DFT results

| crystal | space group | case | theory | remark | axial ⁶³Cu hyperfine coupling b (A∥ = a + 2b) [MHz] |
|---|---|---|---|---|---|
| α-aluminium oxide | R-3c | copper in an interstitial position adjacent to a gallium atom occupying an aluminum lattice site, charge 0, spin 1/2, about C3 symmetry, nucleus: Cu with 1 Ga at 2.10 Å, 6 O at 2.12 to 2.17 Å and 1 Al at 2.28 Å, part of the defect, 2.1 Å from the atom with the most spin | DD-PBE0 on HSE06 geometries | transition-metal guests' couplings missed their lab check; this charge is never the stable one; the orbital term is left out, and may be large | 82.9 |